First-principles data

rVV10 run on HfSe3 (space group P21/m), -1.5% biaxial strain in the (001) plane finished: average DOS within approximately ±0.2 eV of the Fermi level = 0.145 states/eV per atom, strain energy E_s = 4.449 meV per atom, average in-plane normal stress (+ tensile, − compressive) = -1.859 GPa
DFT (PBEsol) run on Rb4AlGa3Si2Ge2 (space group Imm2), +0.8% uniaxial strain along [001] finished: lowest zone-centre optic mode frequency (negative when imaginary) = 44.83 1/cm
PBEsol+SOC run on Co3Ag3O4 (space group R-3m) (remark: not the ground state) finished: total magnetic moment per atom = 0.8 μ_B/atom
DFT (PBEsol) run on W2Ru5Al (space group Amm2) finished: Debye temperature (elastic) = 392.6 K
DFT (PBEsol) run on ScNiF6 (space group R-3), at 3 GPa finished: average DOS within approximately ±0.2 eV of the Fermi level = 0.569 states/eV per atom, spin polarization near the Fermi level = 100 %, maximum site-projected spin moment = 0.796 μ_B
r2SCAN meta-GGA run on KPbIrH6 (space group P3m1) finished: theoretical min. direct gap = 2.550 eV
DFT (PBEsol) run on MgZr3 (space group Pmm2) finished: avg. Fermi velocity v_F = 2.117 10⁵ m/s, arithmetic mean of the Voigt and Reuss shear moduli = 31.01 GPa, E_VRH = 82.51 GPa, free-carrier plasma energy averaged over all directions = 2.763 eV, ρ × λ (directional average) = 17.36 10⁻¹⁶ Ω m², ν_VRH = 0.331
r2SCAN meta-GGA run on CaMgAu2Ga (space group I-4m2) finished: ρ × λ parallel to the c axis = 13.84 10⁻¹⁶ Ω m²
HSE06 hybrid DFT run on Ga5Sb3Te3 (space group Pmm2) finished: theoretical energy gap = 0.7 eV
r2SCAN meta-GGA run on Cu2SnSTeSe (space group P21) finished: ΔH_f = -0.3 eV/atom
r2SCAN meta-GGA run on Cd3HgS2Se2 (space group R3m), +1.12% shear strain between [0001] and [11-20] finished: strain energy E_s = 0.142 meV per atom, shear stress σ_s = 0.149 GPa
DFT-LDA run on SrAuSi3 (space group I4mm) finished: ΔH_f = -0.5 eV/atom